DFT results

When Pt2Y in Cmcm is calculated with DFT-r2SCAN, the minimum plasma frequency over all directions is 3.93 eV, the intraband plasma frequency maximised over crystal directions is 5.72 eV, the √⟨v_F²⟩ is 6.90 10⁵ m/s, the ρλ is 14.4 10⁻¹⁶ Ω m², the ρ_0λ along the optimal transport axis is 11.8 10⁻¹⁶ Ω m² and the resistivity × electron MFP, worst axis is 20.5 10⁻¹⁶ Ω m².

When Ir3Zn2Ge in P-3m1 is calculated with DFT-r2SCAN, the minimum plasma frequency over all directions is 5.01 eV, the intraband plasma frequency maximised over crystal directions is 5.89 eV, the √⟨v_F²⟩ is 9.45 10⁵ m/s, the ρλ is 15.4 10⁻¹⁶ Ω m², the ρ_0λ along the optimal transport axis is 14.2 10⁻¹⁶ Ω m² and the resistivity × electron MFP, worst axis is 18.4 10⁻¹⁶ Ω m².

When Cs3Zr4Se8 in R3m is calculated with DFT-PBEsol, the minimum plasma frequency over all directions is 0.21 eV, the intraband plasma frequency maximised over crystal directions is 3.68 eV, the √⟨v_F²⟩ is 5.01 10⁵ m/s, the ρλ is 28.0 10⁻¹⁶ Ω m², the ρ_0λ along the optimal transport axis is 18.7 10⁻¹⁶ Ω m² and the transport spin polarisation P_t (negative for minority spin) is 0.0 %.

When ILa2Ni2 in P-6m2 is calculated with r2SCAN+rVV10, the minimum plasma frequency over all directions is 1.44 eV, the intraband plasma frequency maximised over crystal directions is 2.80 eV, the √⟨v_F²⟩ is 2.60 10⁵ m/s, the ρλ is 22.4 10⁻¹⁶ Ω m², the ρ_0λ along the optimal transport axis is 17.2 10⁻¹⁶ Ω m² and the resistivity × electron MFP, worst axis is 56.9 10⁻¹⁶ Ω m².